Crystal	Symmetry	Functional	Result
Fe2Ni2Ir	No. 12	DFT (r2SCAN)	average Bader charge of Fe 0.54 e; average Bader charge of Ni -0.07 e; average Bader charge of Ir -0.93 e
C6H22N4OS3Sn	No. 2	r²SCAN+rVV10	average Bader charge of N -1.14 e; average Bader charge of H 0.24 e; average Bader charge of Sn 1.57 e; average Bader charge of C 0.33 e; average Bader charge of O -1.23 e; average Bader charge of S -1.00 e
CaRhIn	No. 62	DFT (r2SCAN)	average Bader charge of Ca 1.35 e; average Bader charge of Rh -1.38 e; average Bader charge of In 0.03 e
C5H10N2O	No. 9	r²SCAN+rVV10	average Bader charge of C 0.38 e; average Bader charge of H 0.21 e; average Bader charge of O -1.30 e; average Bader charge of N -1.34 e
argyrodite Cu8SiSe6	No. 31	DFT (r2SCAN)	average Bader charge of Cu 0.37 e; average Bader charge of Si 2.30 e; average Bader charge of Se -0.88 e
K2NbCl6	P4/mnc	r²SCAN+rVV10	average Bader charge of K 0.88 e; average Bader charge of Nb 2.20 e; average Bader charge of Cl -0.66 e
Sr5Ga2Ge	No. 140	DFT (r2SCAN)	average Bader charge of Sr 1.21 e; average Bader charge of Ga -1.70 e; average Bader charge of Ge -2.64 e
CsLa(SO4)2 (cesium lanthanum sulfate)	No. 14	DFT (r2SCAN)	average Bader charge of Cs 0.93 e; average Bader charge of La 2.33 e; average Bader charge of S 4.07 e; average Bader charge of O -1.43 e
YScO2Se	No. 11	DFT (r2SCAN)	average Bader charge of Y 2.15 e; average Bader charge of Sc 2.03 e; average Bader charge of O -1.39 e; average Bader charge of Se -1.40 e
TlSrVS4	P21/m	r²SCAN+rVV10	average Bader charge of Tl 0.70 e; average Bader charge of Sr 1.55 e; average Bader charge of V 1.59 e; average Bader charge of S -0.96 e
W4B3	No. 12	DFT (r2SCAN)	average Bader charge of W 0.76 e; average Bader charge of B -1.01 e
Ba2BeNpSe5	No. 36	r²SCAN+rVV10	average Bader charge of Ba 1.45 e; average Bader charge of Be 1.61 e; average Bader charge of Np 1.89 e; average Bader charge of Se -1.28 e